Mg5ZnO6 (magnesium zinc oxide) [P4/mmm], +3% biaxial strain parallel to (001) by DFT-r2SCAN => theoretical smallest direct gap 4.328 eV
NaCaLuH6 [P-6] by r2SCANh => theoretical band gap 4.3 eV
Ru3Pt2Ni [P4/mmm] by mBEEF => density of states within about 0.2 eV of the Fermi level 1.096 states/eV per atom
Zn6Cu2Ag2LuLa [Imm2], +1.6% biaxial strain parallel to (010) by SevenNet-l3i5 (machine-learned potential) => volume 18 Å³ per atom
SnPb4S3Se2 [Imm2], -2% biaxial strain parallel to (100) by HSE12s+SOC => volume 27 Å³ per atom
Ti3S2Se4 [P-3m1] by HSE06+D3(BJ) => density of states within about 0.2 eV of the Fermi level 0.158 states/eV per atom, shear modulus (Hill average) 37.80 GPa, Young's modulus (Hill average) 89.69 GPa, elastic constant C11 143.2 GPa, elastic constant C12 28.48 GPa, elastic constant C13 13.50 GPa
AlTe (aluminum telluride) [R3m] by r2SCAN+rVV10 => volume 31 Å³ per atom
ordered Ba2Zn0.5Cd0.5 [Cmmm], -3% biaxial strain parallel to (001) by PET-OMat-S (machine-learned potential) => lowest optical phonon at the zone centre (negative if imaginary) 34.81 cm⁻¹
intermetallic ZrIrBi [F-43m] by DFT-PBEsol => hole mass (harmonic mean over directions) 0.172 m_e, shear modulus (Hill average) 61.59 GPa, Young's modulus (Hill average) 162.3 GPa, elastic constant C11 232.1 GPa, elastic constant C12 106.3 GPa, elastic constant C44 60.75 GPa
intermetallic WMoRu3Ir3 [Amm2] by DFT-HSE06 => formation energy -0.3 eV per atom
AgCd2GaTe4 (silver cadmium gallium telluride) [I-42m] by AM05 => volume 32 Å³ per atom
Ni6HfAl [P-6m2] by TM => density of states within about 0.2 eV of the Fermi level 0.939 states/eV per atom
SrAgZnAl2 [Imm2] by DFT-PBEsol => volume 21 Å³ per atom
Mn3MgSeSTe2 [Pm], lattice fixed to that of MgCd3SeSTe2 by DFT-r2SCAN => mean distance to the nearest neighbour 2.630 Å, mean distance from the Mn site to its 4 nearest neighbours 2.702 Å
VF2Cl2 [P2/c], at 6 gigapascals by r2SCAN+D3(BJ) => volume 15 Å³ per atom
ThSi2-type YSi2 [I41/amd], biaxially strained by +3% in the (110) plane, cell otherwise fixed by DFT-HSE06 (remark: without LO-TO splitting) => highest zone-center phonon frequency 394 cm⁻¹
beta-Sn [I41/amd], +1.5% strain along [100], no Poisson relaxation by DFT-r2SCAN => mean distance to the nearest neighbour 3.062 Å, shortest distance from Sn to its first shell of neighbours 3.062 Å, longest distance from Sn to its first shell of neighbours 3.206 Å
A15 Nb3Ge, ε_[001] = -1.5%, uniaxial by PET-OMat-S (machine-learned potential) => energy relative to the unstrained cell 2.471 meV/atom, uniaxial stress, positive in tension -3.038 GPa
Zn6SSe4Te [P3m1] by DFT-HSE06 => theoretical band gap 1.4 eV
MgZn4Se3Te2 [Cm], -1% biaxial strain in the (001) plane by DFT-PBEsol (remark: without LO-TO splitting) => highest zone-center phonon frequency 296 cm⁻¹
intermetallic CaRuSn [P4/nmm] by DFT-HSE06 (remark: without LO-TO splitting) => highest zone-center phonon frequency 233 cm⁻¹
LuCN2F [Cmcm] by PET-OMAD-S (machine-learned potential) (remark: doubtful: it relaxed to a cell whose proportions differ from the given one's by over 8%) => bulk modulus 62 GPa
Mg2CdZnS4 (magnesium cadmium zinc sulfide) [P-4m2] by PET-OMat-S+D3(BJ) (machine-learned potential) => lowest optical phonon at the zone centre (negative if imaginary) 50.68 cm⁻¹, mean lattice thermal conductivity at 300 K 8.358 W/(m K), lattice thermal conductivity across the c axis at 300 K 9.627 W/(m K), lattice thermal conductivity along the c axis at 300 K 5.821 W/(m K), mean lattice thermal conductivity at 300 K with a single isotope of each element 8.646 W/(m K)
VAlO2 [R-3m] by rMS-RPBEl (remark: doubtful: the cells may be in different spin or electronic states, so their differences needn't come from the stated change) => density of states within about 0.2 eV of the Fermi level 0.583 states/eV per atom, mean Fermi velocity 2.747 10⁵ m/s